Relaxed structures from a DFT study of Ca on B's site at the coherent twin boundary on (111) in BAs (F-43m); a rotation twin

They can include metastable forms, forms that only their symmetry keeps from distorting, and reference structures, such as a clean host or a free molecule. Many lattices were held, and may come from another functional. Learned potentials proposed many of the starting structures, and made any amorphous part.

A periodic cell with the fault and a point defect at one site (144 As, 143 B and 1 Ca atoms, charge -1), relaxed in r2SCAN:
288
Lattice="10.1538 -5.8623 0 0 11.7246 0 0 0 33.2042" pbc="T T T"
As 5.085 -2.927 2.041
As 8.471 -2.927 2.039
As 0.008 0.004 2.044
As 3.392 0.004 2.044
As 6.776 0.004 2.043
As 1.7 2.935 2.044
As 5.084 2.935 2.044
As 8.468 2.937 2.04
As 0.008 5.868 2.041
As 3.392 5.866 2.043
As 6.777 5.865 2.04
As 1.701 8.8 2.039
B 6.781 -3.905 2.722
B 1.701 -0.972 2.732
B 5.085 -0.973 2.731
B 8.471 -0.972 2.728
B 0.009 1.959 2.732
B 3.393 1.959 2.733
B 6.778 1.96 2.731
B 1.7 4.89 2.731
B 5.086 4.89 2.731
B 8.47 4.89 2.731
B 0.009 7.825 2.722
B 3.394 7.822 2.728
As 6.788 -3.903 4.785
As 1.705 -0.969 4.801
As 5.09 -0.972 4.799
As 8.476 -0.97 4.795
As 0.014 1.961 4.801
As 3.398 1.962 4.802
As 6.783 1.962 4.799
As 1.704 4.894 4.799
As 5.091 4.893 4.799
As 8.475 4.893 4.8
As 0.014 7.83 4.785
As 3.399 7.825 4.795
B 8.476 -4.878 5.488
B 6.786 -1.955 5.474
B 3.398 -1.947 5.487
B 1.706 0.985 5.49
B 5.091 0.984 5.488
B 8.484 0.99 5.474
B 0.013 3.916 5.487
B 3.398 3.917 5.488
B 6.784 3.917 5.488
B 1.7 6.854 5.474
B 5.1 6.853 5.474
B 0.013 9.78 5.488
As 6.795 -1.956 7.536
As 8.495 0.989 7.536
As 1.703 6.862 7.536
As 5.104 6.862 7.536
As 8.481 -4.88 7.56
As 3.399 -1.944 7.556
As 1.709 0.987 7.558
As 5.102 0.979 7.555
As 0.016 3.916 7.556
As 3.399 3.928 7.555
As 6.786 3.918 7.557
As 0.015 9.785 7.56
B 5.098 -2.915 8.241
B 8.481 -2.928 8.248
B 3.4 0.005 8.246
B 6.823 -0.009 8.194
B 1.705 2.942 8.246
B 5.096 2.942 8.242
B 8.479 2.94 8.248
B 0.025 5.872 8.241
B 3.404 5.913 8.194
B 6.786 5.873 8.248
B 1.704 8.808 8.248
B 0.017 0.01 8.258
As 5.099 -2.917 10.339
As 8.481 -2.933 10.346
As 3.396 0.005 10.338
As 6.83 -0.016 10.261
As 1.703 2.938 10.338
As 5.084 2.935 10.335
As 8.481 2.941 10.345
As 0.023 5.874 10.339
As 3.401 5.923 10.261
As 6.788 5.874 10.345
As 1.701 8.811 10.346
As 0.035 0.02 10.358
B 5.148 0.93 10.917
B 3.38 3.993 10.917
B 6.795 -1.955 11.035
B 3.4 -1.948 11.041
B 8.487 0.984 11.028
B 0.013 3.918 11.041
B 6.776 3.912 11.024
B 1.705 6.862 11.035
B 5.095 6.857 11.028
B 8.486 -4.885 11.05
B 1.721 0.994 11.092
B 0.012 9.791 11.05
As 5.369 0.675 12.889
As 3.27 4.311 12.89
As 8.493 -4.897 13.129
As 3.381 -1.953 13.12
As 6.819 -2.016 13.124
As 8.525 0.98 13.112
As 0 3.904 13.12
As 6.76 3.902 13.093
As 1.664 6.913 13.124
As 5.112 6.892 13.112
As 0.006 9.803 13.129
As 1.829 1.056 13.182
B 6.823 -3.931 13.809
B 5.131 -1.1 13.799
B 8.471 -0.98 13.808
B 1.699 -0.928 13.807
B 0.046 1.934 13.807
B 6.832 1.883 13.755
B 8.456 4.882 13.81
B 1.613 4.993 13.799
B 5.047 4.974 13.755
B 3.387 7.826 13.808
B 0.008 7.874 13.809
Ca 4.252 2.454 14.207
As 10.128 -3.919 15.896
As 5.055 -0.997 15.891
As 8.446 -0.996 15.89
As 6.74 1.916 15.893
As 10.13 1.947 15.891
As 1.665 4.876 15.891
As 5.029 4.878 15.892
As 8.439 4.872 15.887
As 3.361 7.812 15.89
As 6.752 7.798 15.891
As 1.671 10.729 15.896
As 3.243 1.872 16.403
B 8.437 -2.951 16.594
B 6.748 -0.031 16.59
B 10.129 -0.01 16.59
B 8.429 2.921 16.583
B 6.744 5.838 16.583
B 10.133 5.85 16.589
B 3.347 5.858 16.59
B 1.664 8.782 16.594
B 5.056 8.776 16.59
B 3.349 -0.108 16.705
B 5.034 2.906 16.703
B 1.581 2.954 16.705
As 8.433 -2.942 18.675
As 3.36 -0.083 18.743
As 6.744 -0.019 18.668
As 10.122 -0.012 18.673
As 5.073 2.928 18.729
As 8.431 2.919 18.667
As 1.609 2.95 18.743
As 3.356 5.849 18.668
As 6.744 5.842 18.668
As 10.128 5.847 18.666
As 1.669 8.773 18.675
As 5.051 8.772 18.673
B 6.74 -1.973 19.363
B 10.091 -1.947 19.421
B 5.053 0.949 19.377
B 1.661 0.958 19.375
B 8.433 0.965 19.359
B 3.349 3.901 19.377
B 6.76 3.902 19.398
B 10.129 3.892 19.357
B 1.662 6.823 19.363
B 5.053 6.82 19.359
B 8.435 6.825 19.356
B 3.36 9.712 19.421
As 6.744 -1.967 21.437
As 1.665 0.961 21.441
As 5.057 0.959 21.443
As 8.437 0.965 21.435
As 3.36 3.9 21.443
As 10.131 3.894 21.432
As 1.669 6.824 21.437
As 5.055 6.823 21.435
As 8.439 6.826 21.432
As 10.11 -1.955 21.468
As 6.759 3.902 21.455
As 3.362 9.732 21.468
B 10.127 -3.92 22.132
B 5.054 -0.996 22.135
B 8.426 -0.982 22.146
B 3.362 1.94 22.125
B 6.75 1.942 22.131
B 10.131 1.941 22.125
B 1.665 4.874 22.135
B 5.057 4.873 22.132
B 8.447 4.876 22.136
B 3.363 7.787 22.146
B 6.747 7.802 22.125
B 1.669 10.729 22.132
As 10.134 -3.919 24.198
As 5.06 -0.989 24.2
As 8.436 -0.982 24.206
As 3.367 1.944 24.194
As 6.753 1.944 24.198
As 10.136 1.944 24.194
As 1.674 4.876 24.2
As 5.06 4.876 24.198
As 8.449 4.878 24.2
As 3.368 7.796 24.206
As 6.752 7.806 24.194
As 1.673 10.736 24.198
B 8.443 -2.939 24.888
B 3.367 -0.011 24.886
B 6.749 -0.007 24.896
B 10.135 -0.008 24.888
B 1.674 2.921 24.886
B 5.061 2.922 24.886
B 8.446 2.923 24.887
B 3.368 5.848 24.896
B 6.754 5.853 24.887
B 10.139 5.853 24.892
B 1.676 8.781 24.888
B 5.06 8.781 24.888
As 8.45 -2.937 26.977
As 3.374 -0.006 26.976
As 6.757 -0.005 26.981
As 10.143 -0.005 26.978
As 1.681 2.925 26.976
As 5.066 2.925 26.976
As 8.451 2.925 26.977
As 3.374 5.854 26.981
As 6.759 5.857 26.977
As 10.144 5.857 26.979
As 1.681 8.787 26.977
As 5.067 8.787 26.978
B 10.144 -3.913 27.672
B 5.066 -0.983 27.672
B 8.452 -0.982 27.672
B 3.375 1.949 27.67
B 6.759 1.95 27.672
B 10.144 1.949 27.672
B 1.682 4.879 27.672
B 5.068 4.879 27.672
B 8.452 4.88 27.671
B 3.375 7.81 27.672
B 6.76 7.811 27.672
B 1.683 10.742 27.672
As 10.15 -3.91 29.736
As 5.072 -0.98 29.736
As 8.457 -0.979 29.735
As 3.381 1.952 29.735
As 6.765 1.953 29.736
As 10.149 1.952 29.736
As 1.688 4.883 29.736
As 5.073 4.882 29.736
As 8.457 4.883 29.735
As 3.38 7.814 29.736
As 6.765 7.814 29.736
As 1.689 10.745 29.736
B 6.766 -1.956 30.423
B 10.151 -1.956 30.424
B 1.689 0.976 30.423
B 5.074 0.975 30.423
B 8.458 0.976 30.423
B 3.381 3.906 30.423
B 6.766 3.907 30.424
B 10.151 3.907 30.423
B 1.689 6.838 30.423
B 5.074 6.837 30.423
B 8.459 6.838 30.423
B 3.382 9.769 30.423
As 8.464 -4.884 32.49
As 3.387 -1.953 32.49
As 6.771 -1.953 32.49
As 1.694 0.978 32.491
As 5.078 0.978 32.491
As 8.463 0.978 32.491
As 0.002 3.91 32.49
As 3.386 3.909 32.491
As 6.771 3.909 32.49
As 1.694 6.841 32.491
As 5.079 6.84 32.491
As 0.002 9.772 32.49
B 5.08 -2.929 33.178
B 8.466 -2.929 33.177
B 0.003 0.002 33.179
B 3.387 0.002 33.179
B 6.772 0.002 33.179
B 1.695 2.933 33.18
B 5.08 2.933 33.179
B 8.464 2.934 33.177
B 0.003 5.864 33.178
B 3.387 5.864 33.179
B 6.772 5.863 33.177
B 1.696 8.796 33.177

A periodic cell with the fault and a point defect at one site (144 As, 143 B and 1 Ca atoms, charge -1), relaxed in r2SCAN:
288
Lattice="10.1538 -5.8623 0 0 11.7246 0 0 0 33.2042" pbc="T T T"
As 8.46 -2.936 2.042
As 3.384 -0.004 2.045
As 6.768 -0.004 2.044
As 1.692 2.927 2.045
As 5.076 2.927 2.045
As 8.461 2.926 2.042
As 0 5.857 2.041
As 3.384 5.858 2.044
As 6.768 5.857 2.041
As 1.692 8.79 2.042
As 5.075 8.79 2.041
As -0.001 11.72 2.044
B 5.076 -0.982 2.732
B 8.461 -0.982 2.729
B -0.001 1.95 2.732
B 3.384 1.95 2.734
B 6.769 1.95 2.732
B 1.692 4.881 2.732
B 5.076 4.881 2.732
B 8.46 4.88 2.73
B 0.001 7.811 2.724
B 3.384 7.812 2.73
B 6.767 7.811 2.724
B 1.692 10.743 2.732
As 10.152 -3.915 4.8
As 5.076 -0.985 4.8
As 8.462 -0.985 4.797
As 3.384 1.947 4.802
As 6.77 1.948 4.8
As 1.692 4.879 4.801
As 5.076 4.879 4.801
As 8.46 4.877 4.797
As 0.002 7.808 4.788
As 3.384 7.809 4.798
As 6.765 7.807 4.788
As 1.691 10.74 4.8
B 6.769 -1.968 5.478
B 10.153 -1.961 5.488
B 1.69 0.97 5.489
B 5.078 0.97 5.489
B 8.468 0.972 5.478
B 3.384 3.902 5.49
B 6.769 3.902 5.488
B 10.152 3.894 5.478
B 1.691 6.834 5.486
B 5.077 6.833 5.486
B 8.454 6.834 5.478
B 3.384 9.762 5.487
As 6.774 -1.973 7.541
As 8.472 0.968 7.541
As 10.148 3.889 7.541
As 8.45 6.83 7.542
As 1.684 0.966 7.556
As 5.083 0.966 7.555
As 0 3.9 7.556
As 3.384 3.903 7.558
As 6.768 3.9 7.556
As 1.693 6.834 7.554
As 5.075 6.834 7.554
As 3.384 9.761 7.554
B 8.464 -2.945 8.244
B 3.384 -0.013 8.239
B 6.795 -0.025 8.208
B 1.69 2.926 8.246
B 5.078 2.926 8.246
B 8.458 2.918 8.244
B 10.127 5.838 8.209
B 0.005 5.855 8.246
B 3.384 5.863 8.244
B 6.763 5.855 8.246
B 1.69 8.787 8.246
B 5.078 8.787 8.246
As 8.462 -2.945 10.341
As 3.384 -0.006 10.327
As 6.802 -0.028 10.28
As 1.692 2.925 10.338
As 5.077 2.925 10.338
As 8.46 2.917 10.341
As 10.121 5.834 10.281
As 0.008 5.856 10.342
As 3.384 5.855 10.335
As 6.761 5.856 10.342
As 1.691 8.787 10.343
As 5.078 8.787 10.342
B 1.637 0.944 10.941
B 5.132 0.944 10.939
B 6.774 -1.966 11.033
B 8.47 0.964 11.032
B -0.001 3.901 11.037
B 3.384 3.913 11.044
B 6.769 3.901 11.037
B 10.148 3.896 11.033
B 1.697 6.835 11.042
B 5.072 6.835 11.042
B 8.452 6.826 11.033
B 3.384 9.769 11.031
As 1.468 0.892 12.942
As 5.304 0.89 12.939
As 6.79 -1.987 13.116
As 3.385 -1.939 13.104
As 8.512 0.968 13.114
As 0.005 3.907 13.113
As 3.385 3.949 13.105
As 6.765 3.907 13.113
As 10.134 3.876 13.116
As 8.411 6.83 13.114
As 1.694 6.857 13.119
As 5.076 6.857 13.119
B 10.08 -3.923 13.774
B 5.125 -0.991 13.768
B 8.468 -0.982 13.802
B 6.843 1.94 13.774
B 1.7 4.917 13.79
B 5.069 4.917 13.79
B 8.455 4.88 13.802
B 0.015 7.807 13.803
B 3.385 7.829 13.802
B 6.754 7.807 13.803
B 1.644 10.734 13.768
Ca 3.389 1.603 14.465
As 6.767 -3.898 15.888
As 10.145 -3.905 15.871
As 1.682 -0.961 15.879
As 5.087 -0.961 15.879
As 8.466 -0.968 15.884
As 6.778 1.957 15.871
As 1.69 4.903 15.879
As 5.08 4.903 15.879
As 8.457 4.894 15.885
As 0.002 7.826 15.888
As 3.385 7.826 15.883
B 10.148 -5.851 16.586
B 5.073 -2.921 16.582
B 8.46 -2.919 16.583
B 6.775 0.011 16.586
B 8.463 2.943 16.583
B 0 5.875 16.589
B 3.385 5.87 16.585
B 6.769 5.875 16.589
B 1.697 8.804 16.582
B 3.385 -0.057 16.68
B 1.61 2.99 16.652
B 5.158 2.99 16.652
As 3.384 2.003 16.952
As 10.15 -5.85 18.667
As 5.074 -2.925 18.668
As 8.454 -2.913 18.669
As 6.773 0.012 18.667
As 10.144 0.017 18.672
As 8.469 2.95 18.669
As 1.615 2.989 18.746
As 5.155 2.989 18.746
As 3.385 5.879 18.665
As 6.78 5.879 18.672
As 1.696 8.799 18.668
As 3.385 -0.058 18.753
B 8.463 -4.865 19.358
B 6.762 -1.944 19.355
B 10.096 -1.908 19.423
B 1.675 0.986 19.382
B 5.094 0.986 19.382
B 8.461 0.998 19.358
B 3.385 3.938 19.379
B 6.827 3.954 19.423
B 1.687 6.848 19.356
B 5.082 6.848 19.355
B 3.385 9.727 19.417
B 0.007 9.781 19.355
As 8.464 -4.872 21.435
As 6.767 -1.943 21.433
As 1.685 0.986 21.446
As 5.085 0.986 21.445
As 8.46 0.991 21.435
As 3.385 3.927 21.443
As 1.692 6.849 21.433
As 5.079 6.849 21.433
As 0.003 9.782 21.433
As 10.13 -1.929 21.47
As 6.794 3.933 21.469
As 3.385 9.757 21.466
B 6.769 -3.897 22.124
B 10.148 -3.893 22.136
B 1.693 -0.972 22.133
B 5.077 -0.972 22.133
B 8.447 -0.958 22.147
B 3.385 1.966 22.124
B 6.775 1.969 22.136
B 1.687 4.899 22.133
B 5.083 4.899 22.133
B 8.477 4.905 22.147
B 0 7.827 22.124
B 3.385 7.812 22.144
As 6.77 -3.9 24.194
As 10.152 -3.899 24.201
As 1.692 -0.971 24.199
As 5.078 -0.971 24.199
As 8.452 -0.963 24.207
As 3.385 1.963 24.193
As 6.772 1.963 24.201
As 1.691 4.896 24.199
As 5.079 4.896 24.199
As 8.472 4.899 24.207
As 0.001 7.825 24.194
As 3.385 7.815 24.205
B 5.077 -2.926 24.889
B 8.459 -2.922 24.89
B 0.005 0.01 24.897
B 3.385 0.007 24.886
B 6.765 0.01 24.897
B 10.151 0.009 24.889
B 1.692 2.94 24.886
B 5.078 2.94 24.886
B 8.465 2.941 24.89
B 3.385 5.866 24.896
B 6.772 5.871 24.889
B 1.693 8.798 24.889
As 5.077 -2.927 26.978
As 8.46 -2.926 26.979
As 0.002 0.006 26.982
As 3.385 0.005 26.976
As 6.767 0.006 26.982
As 1.692 2.936 26.977
As 5.077 2.937 26.977
As 8.463 2.936 26.979
As -0.001 5.868 26.978
As 3.385 5.866 26.982
As 6.77 5.868 26.978
As 1.692 8.798 26.978
B 6.769 -3.904 27.673
B 1.694 -0.973 27.673
B 5.076 -0.973 27.673
B 8.461 -0.972 27.673
B 0 1.96 27.673
B 3.385 1.959 27.671
B 6.769 1.96 27.673
B 1.692 4.889 27.673
B 5.078 4.889 27.673
B 8.462 4.89 27.673
B 0 7.821 27.673
B 3.385 7.821 27.673
As 6.769 -3.907 29.737
As 1.692 -0.975 29.737
As 5.076 -0.976 29.737
As 8.461 -0.975 29.737
As 0 1.956 29.737
As 3.384 1.956 29.736
As 6.769 1.956 29.737
As 1.692 4.887 29.737
As 5.077 4.887 29.737
As 8.461 4.887 29.737
As 0 7.818 29.737
As 3.384 7.818 29.736
B 8.461 -4.884 30.424
B 3.384 -1.953 30.425
B 6.769 -1.953 30.424
B 1.692 0.979 30.424
B 5.077 0.979 30.424
B 8.461 0.978 30.424
B 0 3.909 30.425
B 3.384 3.909 30.424
B 6.769 3.909 30.425
B 1.692 6.841 30.424
B 5.076 6.841 30.424
B 0 9.772 30.424
As 6.768 -1.955 32.492
As 1.692 0.976 32.492
As 5.076 0.976 32.492
As 8.461 0.976 32.492
As 0 3.906 32.491
As 3.384 3.907 32.492
As 6.768 3.907 32.491
As 1.692 6.838 32.491
As 5.076 6.838 32.491
As 8.461 6.838 32.492
As -0.001 9.769 32.492
As 3.384 9.77 32.491
B 8.461 -2.933 33.179
B 3.384 -0.001 33.18
B 6.769 -0.002 33.18
B 1.692 2.93 33.18
B 5.076 2.93 33.18
B 8.461 2.929 33.179
B 0 5.86 33.178
B 3.384 5.86 33.18
B 6.768 5.86 33.178
B 1.692 8.792 33.179
B 5.076 8.792 33.179
B 0 11.723 33.18

A periodic cell with the fault and a point defect at one site (144 As, 143 B and 1 Ca atoms, charge -1), relaxed in r2SCAN:
288
Lattice="10.1538 -5.8623 0 0 11.7246 0 0 0 33.2042" pbc="T T T"
As 8.46 -2.936 2.042
As 3.383 -0.004 2.044
As 6.768 -0.004 2.044
As 1.691 2.927 2.045
As 5.076 2.927 2.045
As 8.46 2.926 2.041
As -0.001 5.855 2.04
As 3.383 5.858 2.045
As 6.767 5.857 2.041
As 10.153 5.858 2.044
As 1.692 8.789 2.041
As 5.073 8.79 2.04
B 10.152 -3.913 2.732
B 5.075 -0.982 2.733
B 8.46 -0.983 2.73
B 3.384 1.95 2.733
B 6.768 1.949 2.732
B 1.691 4.88 2.733
B 5.075 4.88 2.733
B 8.459 4.879 2.729
B 0 7.808 2.722
B 3.383 7.812 2.731
B 6.764 7.812 2.722
B 1.692 10.742 2.732
As 10.15 -3.916 4.801
As 5.074 -0.985 4.802
As 8.459 -0.987 4.798
As 3.383 1.947 4.803
As 6.768 1.946 4.802
As 1.69 4.877 4.803
As 5.074 4.877 4.803
As 8.457 4.876 4.796
As -0.001 7.803 4.785
As 3.381 7.809 4.801
As 6.761 7.808 4.786
As 1.69 10.738 4.801
B 6.766 -1.969 5.481
B 10.151 -1.962 5.49
B 1.692 0.969 5.489
B 5.076 0.969 5.492
B 8.465 0.968 5.48
B 3.382 3.9 5.493
B 6.766 3.9 5.49
B 10.15 3.887 5.472
B 1.688 6.832 5.487
B 5.074 6.833 5.487
B 8.448 6.835 5.473
B 3.382 9.762 5.491
As 6.769 -1.974 7.547
As 8.467 0.963 7.546
As 10.143 3.881 7.532
As 8.441 6.83 7.534
As 10.151 -1.964 7.56
As 1.682 0.962 7.556
As 5.082 0.965 7.562
As 3.381 3.899 7.563
As 6.764 3.898 7.559
As 1.69 6.831 7.556
As 5.071 6.831 7.556
As 3.382 9.76 7.561
B 8.46 -2.946 8.246
B 3.385 -0.011 8.249
B 6.79 -0.027 8.22
B 8.454 2.912 8.243
B 10.116 5.83 8.175
B 3.38 5.862 8.246
B 6.758 5.853 8.248
B 1.687 8.785 8.247
B 1.686 2.922 8.252
B 5.077 2.923 8.255
B 0.002 5.852 8.253
B 5.075 8.783 8.253
As 10.114 5.831 10.24
As 8.455 -2.945 10.345
As 3.407 -0.005 10.347
As 6.802 -0.029 10.297
As 1.7 2.933 10.347
As 5.078 2.927 10.35
As 8.456 2.909 10.341
As 3.382 5.856 10.337
As 6.755 5.857 10.346
As 1.685 8.78 10.344
As 0.008 5.85 10.351
As 5.075 8.784 10.351
B 1.674 0.958 10.931
B 6.768 -1.967 11.043
B 10.151 -1.969 11.047
B 5.15 0.951 10.985
B 8.471 0.957 11.044
B 6.77 3.901 11.046
B 10.141 3.882 11.027
B 1.696 6.83 11.05
B 8.439 6.832 11.034
B 3.379 9.765 11.037
B 3.386 3.925 11.052
B 5.064 6.832 11.05
As 0.854 0.531 12.749
As 5.34 0.929 13.008
As 6.77 -1.994 13.125
As 3.39 -1.948 13.11
As 8.505 0.947 13.129
As 10.099 3.811 13.125
As 0.007 3.915 13.125
As 3.368 3.891 13.12
As 6.759 3.906 13.125
As 1.693 6.842 13.129
As 5.045 6.829 13.131
As 8.358 6.85 13.14
B 10.058 -3.878 13.835
B 5.129 -0.974 13.786
B 8.455 -0.998 13.813
B 6.871 1.959 13.812
B 1.709 4.904 13.804
B 5.048 4.874 13.81
B 8.438 4.879 13.819
B 0.005 7.755 13.821
B 3.375 7.82 13.816
B 6.697 7.805 13.824
B 1.627 10.648 13.806
Ca 2.975 1.276 13.893
As 6.765 -3.889 15.899
As 1.693 -0.95 15.901
As 8.471 -0.965 15.893
As 5.086 -0.941 15.888
As 0.017 1.974 15.911
As 6.788 1.974 15.899
As 1.699 4.902 15.897
As 5.087 4.903 15.899
As 8.456 4.897 15.895
As 0.009 7.824 15.898
As 3.393 7.834 15.893
As 3.444 2.066 16.255
B 10.149 -5.846 16.589
B 5.078 -2.901 16.591
B 8.467 -2.913 16.592
B 6.782 0.021 16.588
B 8.475 2.945 16.596
B 0.01 5.876 16.597
B 3.392 5.878 16.591
B 6.77 5.885 16.594
B 1.705 8.809 16.589
B 3.401 0.036 16.656
B 1.679 2.982 16.686
B 5.161 2.997 16.697
As 5.079 -2.91 18.669
As 8.465 -2.911 18.672
As 0.005 0.018 18.666
As 3.391 -0.007 18.704
As 6.778 0.018 18.665
As 1.664 2.973 18.726
As 5.135 2.977 18.734
As 8.474 2.951 18.675
As 0.003 5.877 18.674
As 3.392 5.881 18.666
As 6.779 5.881 18.673
As 1.702 8.81 18.67
B 8.468 -4.865 19.36
B 3.391 -1.951 19.39
B 6.772 -1.936 19.359
B 10.137 -1.924 19.404
B 1.694 0.996 19.368
B 5.091 0.996 19.369
B 8.468 0.996 19.361
B 3.396 3.932 19.374
B 6.808 3.943 19.412
B 1.698 6.855 19.358
B 5.084 6.858 19.358
B 0.011 9.788 19.36
As 8.469 -4.869 21.434
As 3.39 -1.949 21.449
As 6.773 -1.938 21.433
As 1.696 0.991 21.437
As 5.086 0.991 21.438
As 8.466 0.993 21.434
As 3.393 3.928 21.44
As 1.698 6.854 21.432
As 5.083 6.855 21.432
As 0.009 9.787 21.434
As 10.145 -1.931 21.457
As 6.794 3.934 21.462
B 6.775 -3.893 22.123
B 1.699 -0.964 22.129
B 5.082 -0.965 22.128
B 8.458 -0.957 22.138
B 0.003 1.971 22.129
B 3.391 1.969 22.123
B 6.778 1.971 22.13
B 1.696 4.902 22.129
B 5.087 4.903 22.13
B 8.479 4.907 22.141
B 0.006 7.831 22.123
B 3.39 7.825 22.133
As 6.774 -3.896 24.192
As 1.697 -0.966 24.196
As 5.082 -0.966 24.195
As 8.461 -0.962 24.2
As 0.004 1.966 24.196
As 3.39 1.966 24.192
As 6.775 1.966 24.196
As 1.697 4.899 24.196
As 5.083 4.899 24.196
As 8.474 4.901 24.202
As 0.005 7.828 24.192
As 3.389 7.824 24.197
B 5.081 -2.921 24.885
B 8.465 -2.919 24.886
B 0.008 0.013 24.892
B 3.389 0.011 24.884
B 6.771 0.013 24.891
B 1.697 2.943 24.884
B 5.082 2.943 24.884
B 8.468 2.943 24.886
B 0.003 5.874 24.886
B 3.389 5.872 24.89
B 6.776 5.875 24.886
B 1.697 8.803 24.885
As 5.08 -2.924 26.975
As 8.464 -2.924 26.975
As 0.005 0.008 26.979
As 3.388 0.008 26.975
As 6.771 0.008 26.978
As 1.696 2.939 26.974
As 5.08 2.939 26.975
As 8.466 2.939 26.976
As 0.003 5.87 26.975
As 3.388 5.869 26.977
As 6.773 5.87 26.976
As 1.695 8.801 26.975
B 6.772 -3.901 27.671
B 1.696 -0.97 27.671
B 5.079 -0.97 27.67
B 8.464 -0.97 27.67
B 0.003 1.962 27.671
B 3.388 1.961 27.669
B 6.772 1.962 27.67
B 1.695 4.892 27.67
B 5.081 4.892 27.67
B 8.465 4.892 27.67
B 0.003 7.823 27.67
B 3.388 7.823 27.67
As 6.771 -3.905 29.735
As 1.694 -0.974 29.734
As 5.078 -0.974 29.734
As 8.463 -0.974 29.734
As 0.002 1.958 29.735
As 3.386 1.958 29.734
As 6.771 1.958 29.734
As 1.694 4.888 29.734
As 5.079 4.888 29.734
As 8.463 4.888 29.734
As 0.002 7.82 29.735
As 3.386 7.82 29.734
B 8.463 -4.883 30.423
B 3.386 -1.951 30.422
B 6.771 -1.951 30.423
B 1.694 0.98 30.423
B 5.078 0.98 30.423
B 8.463 0.98 30.422
B 0.002 3.911 30.422
B 3.386 3.911 30.423
B 6.771 3.911 30.423
B 1.694 6.842 30.422
B 5.078 6.842 30.422
B 0.002 9.773 30.423
As 8.462 -4.886 32.491
As 3.384 -1.954 32.489
As 6.769 -1.954 32.491
As 1.693 0.977 32.491
As 5.077 0.977 32.491
As 8.462 0.976 32.49
As 0 3.907 32.49
As 3.385 3.908 32.491
As 6.769 3.907 32.49
As 1.693 6.838 32.49
As 5.076 6.839 32.49
As 0 9.77 32.491
B 5.076 -2.931 33.177
B 8.462 -2.932 33.178
B 0 -0.001 33.18
B 3.385 -0.001 33.18
B 6.769 -0.001 33.18
B 1.693 2.93 33.18
B 5.077 2.93 33.18
B 8.461 2.93 33.178
B 0 5.859 33.177
B 3.385 5.861 33.18
B 6.769 5.86 33.177
B 1.693 8.793 33.178
